First-principles data

KBH₄ (P6₃mc) / DFT (r2SCAN) / density: 1.08 g/cm³ / energy above the convex hull of competing phases: 19 meV/atom / E_coh: 3.17 eV/atom [lab value: KBH4 (cubic, Fm-3m): density = 1178 kg/m³ (298 K)]
Cs₃TlF₄ (Pm-3m) / r2SCAN+rVV10 / density: 5.63 g/cm³ / energy above the convex hull of competing phases: 37 meV/atom / E_coh: 3.66 eV/atom
LiZnPS₄ (I-4) / r2SCAN+rVV10 / density: 2.63 g/cm³ / energy above the convex hull of competing phases: -2 meV/atom / E_coh: 3.52 eV/atom
Mg₂GeO₄ (Imma) / DFT (r2SCAN) / density: 4.26 g/cm³ / energy above the convex hull of competing phases: 52 meV/atom / E_coh: 5.18 eV/atom [lab value: Mg2GeO4 (orthorhombic, Pnma): density = 4.02 g/cm³]
K₂CuP (Cmcm) / r2SCAN+rVV10 / density: 2.82 g/cm³ / energy above the convex hull of competing phases: -30 meV/atom / E_coh: 2.81 eV/atom
CuI (R-3m) / r2SCAN+D4 / density: 5.79 g/cm³ / energy above the convex hull of competing phases: 76 meV/atom [lab value: CuI (marshite, F-43m): density = 5.63 g/cm³]
Pt4Sn3As2Se3 (R3) / DFT (r2SCAN) / density: 10.39 g/cm³ / energy above the convex hull of competing phases: 29 meV/atom / E_coh: 4.42 eV/atom
Na₃AlF₆ (R3) / r2SCAN+rVV10 / density: 2.98 g/cm³ / energy above the convex hull of competing phases: 16 meV/atom / E_coh: 4.67 eV/atom [lab value: Na3AlF6 (cryolite, P21/c): density = 2.95 g/cm³ (given as specific gravity)]
Ho₂MgNi₂ (P4/mbm) / DFT (r2SCAN) / density: 8.00 g/cm³ / energy above the convex hull of competing phases: 8 meV/atom / DOS at E_F: 0.71 per eV per atom
BaNiN (P42/mmc) / DFT (r2SCAN) / density: 6.27 g/cm³ / energy above the convex hull of competing phases: 69 meV/atom / DOS at E_F: 0.35 per eV per atom
Li₃BiSe₂Br₂ (R-3m) / r2SCAN+D4 / density: 5.06 g/cm³ / energy above the convex hull of competing phases: 13 meV/atom
LiMgCd₂ (Fm-3m) / DFT (r2SCAN) / density: 5.42 g/cm³ / energy above the convex hull of competing phases: 6 meV/atom / E_coh: 1.54 eV/atom / DOS at E_F: 0.28 per eV per atom
Li₂CaSiO₄ (I-42m) / BEEF-vdW / density: 2.83 g/cm³
Cu₂WTe₄ (P-42m) / r2SCAN+rVV10 / density: 6.88 g/cm³ / E_coh: 3.85 eV/atom
L21 CuAuZn₂ / DFT (r2SCAN) / density: 11.47 g/cm³ / energy above the convex hull of competing phases: 16 meV/atom / DOS at E_F: 0.23 per eV per atom
Li2Pd3Cu (P-3m1) / DFT (r2SCAN) / density: 8.06 g/cm³ / energy above the convex hull of competing phases: 49 meV/atom / E_coh: 3.51 eV/atom / DOS at E_F: 0.36 per eV per atom